Q: What does hybrid DFT (HSE06) give for YAgSe₂ (#113)?
A: The calculated smallest direct gap is 1.861 eV.